| compound | space group | method | result |
|---|---|---|---|
| Hf3Si5 | Cmcm | DFT-r2SCAN | net magnetization 0.00 μB per atom |
| Sb2F7 | P21/m | diffusion Monte Carlo on cohesion (with LDA's fixed nodes, against r2SCAN+rVV10) | ΔE_coh (DMC − DFT) -0.12 eV/atom |
| NiAs-type chromium(II) telluride(202̄1) surface | P6₃/mmc, #194 | DFT-r2SCAN | specific surface energy 0.49 J/m^2 |
| scandium orthoaluminate perovskite | - | DFT-HSE06 | computed E_g^dir 6.74 eV |